First-principles data

Compound; Symmetry; experiment; Method; Result
Cs2RbHgH4F; I4/mcm, No. 140; -; HSE06 hybrid DFT; theoretical minimum direct band gap 4.52 eV
CsSbCl6; C2/c; -; HSE06 hybrid DFT; theoretical minimum direct band gap 3.41 eV
ZnBe3Te4; P-43m, No. 215; -; HSE06 hybrid DFT; "theoretical minimum direct band gap 2.65 eV; ρ_calc 5.23 g/cm3; decomposition energy ΔE_d (compound minus competing phases) 23 meV/atom"
Li6CaPb2O6; R-3, No. 148; -; HSE06 hybrid DFT; theoretical minimum direct band gap 3.42 eV
PbAs2O6; P-31m; density 6.42 g/cm³ (288 K, specific gravity 15/15 C, crystalline salt); HSE06 hybrid DFT; "theoretical minimum direct band gap 4.39 eV; ρ_calc 6.59 g/cm3; decomposition energy ΔE_d (compound minus competing phases) -62 meV/atom"
LiAlTe2; I-42d, No. 122; -; HSE06 hybrid DFT; "theoretical minimum direct band gap 3.13 eV; theoretical band gap including spin-orbit coupling 2.89 eV"
ZnGeI2F2; C2, No. 5; -; HSE06 hybrid DFT; theoretical minimum direct band gap 3.93 eV
K2LuScS4; P2/c; -; HSE06 hybrid DFT; "theoretical minimum direct band gap 3.04 eV; ρ_calc 3.69 g/cm3; decomposition energy ΔE_d (compound minus competing phases) 4 meV/atom"
Sr3Ir(CN)3; P63/m, No. 176; -; r2SCAN meta-GGA; theoretical minimum direct band gap 1.51 eV
Cs5AuBi2; R-3m, No. 166; -; HSE06 hybrid DFT; theoretical minimum direct band gap 1.57 eV
RbLiGeO3; P21, No. 4; -; r2SCAN meta-GGA; theoretical minimum direct band gap 4.00 eV
12R-PbI2; R-3m; "PbI2 (P-3m1): band gap 2.3 eV; PbI2 (hexagonal, layered, P-3m1): density 6.2 g/cm³"; HSE06+D3; "theoretical minimum direct band gap 2.82 eV; ρ_calc 6.32 g/cm3; decomposition energy ΔE_d (compound minus competing phases) -671 meV/atom"